DFT results

AM05 gives tetragonal Sr4ZnTl [P4/mmm, #123] a lowest optical phonon at the zone centre (negative if imaginary) of 38.74 cm⁻¹.

PBEsol predicts that cubic ZrNi4Ga [F-43m, #216] has a lowest optical phonon at the zone centre (negative if imaginary) of -25.21 cm⁻¹.

BLYP gives tetragonal PbZn3O4 [P-4m2, #115] a lowest optical phonon at the zone centre (negative if imaginary) of 46.86 cm⁻¹.

r2SCAN predicts that tetragonal CaRu2GeAs [I4mm, #107] (+1% (100) biaxial strain) has a lowest optical phonon at the zone centre (negative if imaginary) of 140.6 cm⁻¹.

MACE-MPA-0 (machine-learned potential) gives monoclinic Hf4CO [P2/m, #10] a lowest optical phonon at the zone centre (negative if imaginary) of 74.07 cm⁻¹.

r2SCAN gives monoclinic Lu2B2O4SeS [Cm, #8] a lowest optical phonon at the zone centre (negative if imaginary) of 75.70 cm⁻¹, a mean electronic relative permittivity of 3.857 and a long-wavelength refractive index (mean over directions) of 1.964.

PET-OMAD-S (machine-learned potential) gives Ta2TiV2N5 [P3m1] a lowest optical phonon at the zone centre (negative if imaginary) of 81.81 cm⁻¹.

PET-OMat-S (machine-learned potential) gives rhombohedral In2GaB6 [R-3m, #166] a lowest optical phonon at the zone centre (negative if imaginary) of -97.30 cm⁻¹.

PET-OMAD-S (machine-learned potential) predicts that rhombohedral Ga3AlPAs3 [R3m, #160] has a lowest optical phonon at the zone centre (negative if imaginary) of 45.61 cm⁻¹.

MACE-MPA-0 (machine-learned potential) predicts that NaIn2I3 [Immm] has a lowest optical phonon at the zone centre (negative if imaginary) of 21.89 cm⁻¹.

LDA gives hexagonal BaBi [P-6m2, #187] a lowest optical phonon at the zone centre (negative if imaginary) of 59.16 cm⁻¹.

PET-OMat-S (machine-learned potential) gives trigonal Cs2LiInCl6 [P-3m1, #164] a lowest optical phonon at the zone centre (negative if imaginary) of 27.76 cm⁻¹.